Computed values

PbGeO3 (C2/m); DFT (LDA) (remark: doubtful: it includes the strain energy of another functional's geometry); formation enthalpy: -1.56 eV/atom
C (Fmmm), substitutional nitrogen impurity (NC), on 1 of 64 sublattice sites; optB88-vdW; computed HOMO-LUMO gap: 0.000 eV
TiZrHf2N4 (Cmmm); DFT-PBEsol; a: 6.280 Å; b-axis length: 8.884 Å; unit-cell parameter c: 3.147 Å
GeAsSe, two-dimensional structure; DFT-PBEsol; ionisation energy: 5.69 eV
ordered In0.5Ga0.5P (P3m1), neutral antisite phosphorus on the gallium sublattice (PGa), simulation box of 36 atoms; DFT-PBE; mean outward displacement of first-shell atoms from the defect site: 0.005 Å; displacement d_max of the most displaced host atom: 0.170 Å
NiPdPtFe3 (Amm2); EAM (force field); isotropic shear modulus μ (Hill approximation): 48.82 GPa; Hill-averaged Young's modulus: 132.8 GPa; Hill-averaged Poisson ratio: 0.360; polycrystalline longitudinal elastic wave velocity v_l: 4.351 km s⁻¹; polycrystalline transverse sound velocity: 2.035 km s⁻¹; θ_D^el: 294.8 K
Sn4TeS3Se4 (P3m1), sheet, 2 layers; optB86b-vdW; effective mass of electrons: 0.32 m_0
HgNa4P2 (R-3m), silicon-for-phosphorus substitution (SiP), on 1 of 8 sublattice sites; PBE0; computed largest eigenvalue gap in the neighborhood of the Fermi level: 0.821 eV; computed HOMO-LUMO gap: 0.000 eV; total magnetic moment per cell: 1 μB; largest local spin magnetic moment μ_spin: 0.220 μB
WMoO6 (Amm2), sheet, 1 layer; r2SCAN+rVV10 (remark: doubtful); ionisation energy: 8.99 eV
CrSr3N3 (P63/m), cobalt-for-chromium substitution (CoCr), on 1 of 4 sublattice sites; PW91 (remark: doubtful: it includes the strain energy of another functional's geometry); substitution energy E_sub: 2.26 eV
AlInPAs(11-20) surface (P3m1), slab thickness = 8.1 Å; DFT-PBEsol; surface energy σ: 0.57 J m⁻²
Ta2O5 (Cmmm), neutral oxygen vacancy (VO) (site 2 of 3), Ta-rich case, periodic cell with 28 atoms; DFT-PBEsol; defect formation enthalpy ΔH_f: 1.83 eV
WIrO4 (P-421m); DFT (LDA); computed E_g: 0.00 eV
BiAuAsBr (R3m), two-dimensional structure, 3 ML; PBE+D3(BJ) (remark: doubtful); work function: 5.46 eV
AuCoSe4(010) surface (P21/c), slab thickness = 9.0 Å; DFT-PBE; average nearest-neighbor distance: 2.423 Å; film thickness t from the outermost nuclear positions: 7.627 Å; minimum interatomic distance: 2.307 Å
BiSbSeTe2 (R3m); SevenNet-0+D3(BJ) (machine-learned potential); lowest zone-centre optic mode frequency (negative when imaginary): 38.96 cm-1
MoHfLi2O6 (R3), niobium-for-molybdenum substitution (NbMo), on 1 of 4 sublattice sites; optB88-vdW (remark: doubtful: it includes the strain energy of another functional's geometry); substitution energy E_sub: -0.59 eV
ordered WS1.5Se0.5 (P3m1), vanadium-for-tungsten substitution (next to 6 S), 12.5% V substitution; PBE+D3(BJ); a: 3.189 Å; unit-cell parameter c: 12.11 Å; average distance from the dopant site to its 6 nearest neighbors: 2.364 Å; atomic volume change ΔΩ/Ω_0: -1.018 %
ZnIrHfCa (F-43m); DFT-PBEsol; a: 6.639 Å
pyrite-type PdSe2(001) surface, slab thickness = 6.3 Å; RPBE (remark: doubtful: it includes the strain energy of another functional's geometry); surface energy σ: -0.03 J m⁻²
ordered Mg0.5Cd0.5F2 (Cmmm); DFT-PBEsol; formation enthalpy: -2.83 eV/atom
CoFe2(100) surface (Fmmm), slab thickness = 4.2 Å; DFT-PBEsol; magnetic moment per atom: 2.45 Bohr magnetons per atom
ordered Sn0.75Ge0.25S, two-dimensional structure; revPBE; E_mix (reference: GeS and SnS sheets of the same type): 3.093 meV per atom
cubic Laves phase Zn2Hf, indium-for-zinc substitution (InZn), on 1 of 16 sublattice sites; DFT-r2SCAN; density of electronic states g(E) within roughly 0.4 eV on either side of the Fermi level: 0.806 states/eV per atom